## amorphous multicomponent oxide with In, Ga and Zn cations in a mole ratio of 3:2:1, Ga atom (bonded to 5 O; 3.99 Å from the defect) at interstitial H (charge -1; as a hydroxyl; nearest metals Ga at 2.5 Å, In at 2.7 Å, In at 2.9 Å, In at 2.9 Å and In at 3.0 Å)
r²SCAN results
remark: not checked against measurements; a learned potential made the glass; it may ionize in a larger cell; metals trap two of the electrons, and in HSE06 such forms are almost never as stable as charge +1; includes a lasting rearrangement of the glass; without the cell's charged background, about 0.2 eV higher per unit of positive charge; with the core hole its sign may differ
initial-state Ga 1s core-level shift (CLS) from the mean Ga binding energy in the defect-free film: 0.03 eV
initial-state Ga 1s core-level binding energy shift relative to the same atom in the defect-free structure: -0.07 eV

## amorphous gallium zinc oxide with an atomic Ga:Zn ratio of 5:1, Ga atom (neighbours O at 1.75, 1.81, 1.96 and 2.07 Å; nearest metal Ga at 3.02 Å; 2.22 Å from the defect) at an O vacancy (charge +2; the missing O was bonded to 2 Ga and 2 Zn; nearest metals Ga at 2.2 Å, Ga at 2.4 Å, Zn at 2.5 Å, Zn at 2.8 Å and Ga at 3.4 Å)
r²SCAN results
remark: not checked against measurements; a learned potential made the glass; without the cell's charged background, about 0.2 eV higher per unit of positive charge; with the core hole its sign may differ
initial-state Ga 1s core-level shift (CLS) from the mean Ga binding energy in the defect-free film: 0.83 eV
initial-state Ga 1s core-level binding energy shift relative to the same atom in the defect-free structure: 1.25 eV

## amorphous gallium zinc oxide with an atomic Ga:Zn ratio of 2:1, Ga atom (bonded to 4 O; 3.88 Å from the defect) at interstitial H (charge -1; as a hydroxyl; nearest metals Ga at 2.4 Å, Zn at 2.6 Å, Zn at 2.7 Å, Zn at 3.1 Å and Ga at 3.2 Å)
r²SCAN results
remark: not checked against measurements; a learned potential made the glass; metals trap two of the electrons; without the cell's charged background, about 0.2 eV higher per unit of positive charge; with the core hole its sign may differ
initial-state Ga 1s core-level shift (CLS) from the mean Ga binding energy in the defect-free film: -0.12 eV
initial-state Ga 1s core-level binding energy shift relative to the same atom in the defect-free structure: 0.04 eV

## amorphous multicomponent oxide with In, Ga and Zn cations in a mole ratio of 2:3:1, Ga atom (bonded to 4 O; 2.65 Å from the defect) at an O vacancy (charge +2; the missing O was bonded to 2 In, 1 Ga and 1 Zn; nearest metals In at 2.0 Å, Zn at 2.0 Å, In at 2.4 Å, Ga at 2.6 Å and Ga at 3.6 Å)
r²SCAN results
remark: not checked against measurements; a learned potential made the glass; without the cell's charged background, about 0.2 eV higher per unit of positive charge; with the core hole its sign may differ
initial-state Ga 1s core-level shift (CLS) from the mean Ga binding energy in the defect-free film: 0.38 eV
initial-state Ga 1s core-level binding energy shift relative to the same atom in the defect-free structure: 0.14 eV